Calculated properties

We ran collision-limit rate theory on ωB97M-V//ωB97X-D3(BJ) on YCl3 + SiH3N(CH3)2 → Y(N(CH3)2)Cl2 + SiH3Cl (ligand exchange, gas phase) (remark: not checked against measurements; no saddle was found, and the real rate may be far lower; the pair may be trapped as a complex) and found that its upper bound on log10(reaction probability per collision) at 100 °C (high-pressure limit) is -9.9, its upper bound on log10(reaction probability per collision) at 200 °C (high-pressure limit) is -7.9, its upper bound on log10(reaction probability per collision) at 300 °C (high-pressure limit) is -6.6 and its upper bound on log10(reaction probability per collision) at 400 °C (high-pressure limit) is -5.8.